Simulation summary

With DFT (r2SCAN), we obtain for titania (TiO2) (P3221) an energy relative to the P3121 structure of -0.01 meV/atom. Calculations on low cristobalite (silicon dioxide) with PBE+D3(BJ) yield an energy relative to the P3121 structure of 18.67 meV/atom. Calculations on Se (C2/m) with DFT (LDA) (remark: doubtful: it includes the strain energy of another functional's geometry) yield an energy relative to the P3121 structure of 73.01 meV/atom.